Simulation summary

an adlayer of CO on Ru(10-15) (1.35 nm² cell) was studied in optB88-vdW//rev-vdW-DF2, where its integral adsorption energy per adsorbate at 15.5 nm⁻² (negative if bound) equals -1.41 eV.

a cod adlayer on Rh(111) (1.01 nm² cell, cod: 1,5-cyclooctadiene) was studied in rev-vdW-DF2 (remark: not checked against measurements; at best metastable in rev-vdW-DF2; a forced packing, past saturation), where its integral adsorption energy per adsorbate at 5.0 nm⁻² (negative if bound) equals 1.17 eV.

Within optB88-vdW//rev-vdW-DF2, NH₃(ads) on Mo(111) (slab area 1.2 × 10⁻¹⁴ cm² per cell) (remark: at best metastable in rev-vdW-DF2) is found to have an integral adsorption energy per adsorbate at 10.0 nm⁻² (negative if bound) of -0.56 eV.

a cod adlayer on Ir(211) (1.82 nm² cell, cod: 1,5-cyclooctadiene) was studied in optB88-vdW//rev-vdW-DF2 (remark: not checked against measurements; a forced packing, past saturation), where its integral adsorption energy per adsorbate at 3.8 nm⁻² (negative if bound) equals -1.55 eV.